Calculated properties

| Formula | Space group | Theory | Result | experiment |
|---|---|---|---|---|
| anti-NiAs-type NbN (20-23) surface | - | r²SCAN | workfunction 3.48 eV | NbN (phase not stated): work function = 3.92 eV |
| VGaO4 | P-1 | r2SCAN+U, of the electrons alone, at long wavelengths | birefringence 0.038; index of refraction 1.972 | - |
| rock salt LaP | - | r²SCAN | shear modulus 48 GPa; E-modulus 118 GPa | - |
| BeCd4Te5 | I-4 | PBEsol, with HSE06's band energies | weighted electron mobility μ(m*_DOS/m_e)^(3/2) 42 cm2/V·s; electron mobility along [001] (tetragonal) or [0001] (trigonal or hexagonal) 1000 cm2/V·s | - |